Computed values

According to DFT (PBEsol), CdMg2O8Pt2Zn in Imm2, no. 44 (+0.5% axial strain in the [010] direction) has a lowest optical phonon at the zone centre (negative if imaginary) of 107.6 cm⁻¹.
According to PET-MAD-S 1.6 (machine-learned potential), Cd4PbSeTe4 in I4/mmm, no. 139 has a lowest optical phonon at the zone centre (negative if imaginary) of 23.81 cm⁻¹.
According to DFT (r2SCAN), CdPb2S4Sn in R-3m, no. 166 (in the unit cell of Pb2CdSnSe4) has a lowest optical phonon at the zone centre (negative if imaginary) of -88.45 cm⁻¹.
According to DFT (PBEsol), high-pressure δ-O5V2 (+4.5% (010) biaxial strain, out-of-plane dimension fixed) has a lowest optical phonon at the zone centre (negative if imaginary) of -41.91 cm⁻¹, a mean electronic relative permittivity of 8.353 and a long-wavelength refractive index (mean over directions) of 2.890. Measurements on unstrained O5V2 (Pmmn) find an electronic permittivity of 4 and a refractive index of 2.42.